Task: estimate the r2SCAN result for an In_{Sn} center in SnGe2Te3 (Cm) (sublattice concentration 1/4).
Answer: substitution energy E_sub -0.08 eV